DFT results

We ran DD-PBE0 on HSE06 geometries on interstitial Pt in 4H-SiC (space group P63mc) (4H polytype, charge -1, spin 1/2, about C1 symmetry, nucleus: Si with 4 C at 1.87 to 1.90 Å and 1 Si at 2.54 Å, 2.54 Å from the atom with the most spin) (remark: the isotropic part lacks core polarization) and found that its isotropic ²⁹Si hyperfine coupling a is -32.7 MHz and its axial ²⁹Si hyperfine coupling b (A∥ = a + 2b) is -0.67 MHz.